formula & space group & functional & volume [Å³/atom] \\
\hline
CuAl5 & Pmmn & PET-OMat-S (machine-learned potential) & 16 \\
orthorhombic Ge1 Ru2 Si1 Y2 & Pmn2_1 & GGA-PBE & 18 \\